With PBE0-D3(BJ)//ωB97X-D3(BJ), we obtain for the gas-phase dissociative electron attachment e⁻ + CrO(OH) → Cr(OH)⁻ + O (remark: not checked against measurements) a thermochemical threshold energy at 0 K of 4.47 eV.